Formula  Space group  Method  Volume [Å³ per atom]
monoclinic YCaSr2S4  No. 10  r2SCAN meta-GGA  24.4